Calculated properties

Q: What does r²SCAN give for orthorhombic ScZn₂In (space group Cmcm, orthorhombic)?
A: The volume is 18 Å³/atom.

Q: What does r²SCAN give for ZrIn2Al (space group I4/mmm)?
A: The volume is 21 Å³/atom.

Q: What does r²SCAN give for monoclinic Mg₅AgAl (space group C2/c, monoclinic)?
A: The volume is 21 Å³/atom.

Q: What does r2SCAN+rVV10 give for monoclinic Cs₂FeAlSe₄ (space group C2, monoclinic)?
A: The volume is 33 Å³/atom.